Task: estimate the HSE06 ΔSCF on r²SCAN geometries result for Na on Mg's site next to interstitial H in MgO in Fm-3m (charge 0, atom: Mg with 6 O at 1.98 to 2.29 Å and 1 H at 2.00 Å, 2.0 Å from the defect) (remark: such values missed their lab check, which had only other elements; the frozen core may make Mg's shifts 10 to 20% too large).
Answer: core-level Mg 2p binding-energy shift (relative to the perfect crystal) 0.30 eV

Q: What does r²SCAN ΔSCF give for Cl on O's site next to Mg on Zr's site in monoclinic ZrO2 in P21/c (charge -1, on the O site with 3 Zr at 2.05 to 2.16 Å, atom: Mg with 5 O at 1.95 to 2.24 Å and 1 Cl at 2.32 Å, part of the defect) (remark: such values missed their lab check, which had only other elements; the frozen core may make Mg's shifts 10 to 20% too large)?
A: The core-level Mg 2p binding-energy shift (relative to Mg on Zr's site at charge -2) is -0.09 eV, the initial-state part of the Mg 2p shift (relative to Mg on Zr's site at charge -2) is 0.07 eV and the final-state (screening) part of the Mg 2p shift (relative to Mg on Zr's site at charge -2) is -0.16 eV.